Calculated properties

At the r²SCAN+U level, Mg13Ni4TcO18 in P4/nmm shows a mass per unit volume of 4.62 g/cc and an energy above the convex hull of competing phases of 79 meV per atom.
At the DFT-r2SCAN level, Ni1 S8 V4 in #12 shows an atomic volume of 16.9 Å³/atom.